Computed values

We ran r2SCAN+rVV10 shifted to the HSE06 gap on C12H10BrNO [P-1] and found that its refractive index at long wavelengths is 1.82, its electronic permittivity is 3.30, its refractive index at 589 nm is 1.89, its birefringence at long wavelengths is 0.463, its birefringence at 589 nm is 0.566 and its Abbe number is 15. We ran r2SCAN on monoclinic C3 Eu2 O9 [C2] and found that its hole mass (at 17° from a) is 6.4 m_e, its hole mass (along b) is 13 m_e and its hole mass (at 17° from the normal to the ab plane) is 16 m_e. We ran r2SCAN+rVV10 on tetragonal La1 Rb1 Se4 [P4/nbm] and found that its electron mass (in the ab plane) is 0.38 m_e and its electron mass (along c) is 3.6 m_e. When orthorhombic Cs1 Gd1 S3 Zn1 [Cmcm] is calculated with r2SCAN+rVV10, the distance to the next valence band of its spin is 0.00 eV. We ran HSE06 on trigonal Ca2 I2 Te1 [P-3m1] and found that its calculated band gap is 3.34 eV. When Ba2ZnBi3 [Pmm2] is calculated with r2SCAN+rVV10, the mean Bader basin volume (Ba) is 31.1 Å³, the mean Bader basin volume (Zn) is 25.8 Å³ and the mean Bader basin volume (Bi) is 44.2 Å³. We ran r2SCAN on orthorhombic Cr3 Cu2 Nb1 S8 [Pmna] and found that its electrons per atom (filled shells, Cu 3d) is 9.6, its band centre from the Fermi level (filled shells, Cu 3d) is -2.28 eV, its electrons per atom (filled shells, Cr 3d) is 4.7, its band centre from the Fermi level (filled shells, Cr 3d) is -2.64 eV, its electrons per atom (filled shells, Nb 4d) is 3.7 and its electrons per atom (filled shells, S 3p) is 4.7. When Ni3SiS4 [C2] is calculated with r2SCAN, the states at the Fermi level is 0.21 per eV per atom.